r2SCAN+rVV10 predicts that adsorbed O$_{2}$ on a hydroxylated monoclinic ZrO$_{2}$(-111) slab with 2.3 terminal OH, 2.3 bridging OH and 2.3 H$_{2}$O per square nanometre (0.75 intact molecules per nm²) has a shortest bond from adsorbate O to surface Zr of 2.83 Å and a largest adsorption-induced change in O-O bond length of 0.000 Å.